Calculated properties

PdNi2ZnCd2 in I4mm by HSE -> computed VBM–CBM gap 0.00 eV
BeS<sub>4</sub>Zn<sub>3</sub> in #115 by N12-SX -> computed smallest direct gap 4.082 eV